Simulation summary

[HSE06 (relaxed in HSE06)] fluorine substituting for oxygen in amorphous InGaZnO4 generated with a cooling rate of 270 K/ps, at an O position whose bonds measured 1.90 and 2.04 Å to Ga and 2.12 and 2.30 Å to In before the defect was created (remark: a learned potential made the glass; not checked against measurements; one site in one model; includes a lasting rearrangement of the glass): Fermi level, counted upwards from the conduction band minimum, at which the ion takes two electrons and parts into a neutral O vacancy and a distant ion (charge +1) = 0.69 eV